Simulation summary

compound  space group  system  theory  result
BaSr2Ti3O9  P-3m1  +1.5% biaxial strain in the (0001) plane  PBEsol  theoretical smallest direct gap 1.909 eV
HfZrSi2O8  I-4  +2% uniaxial strain along [001], other dimensions held  PBE  hole mass (harmonic mean over directions) 1.547 m_e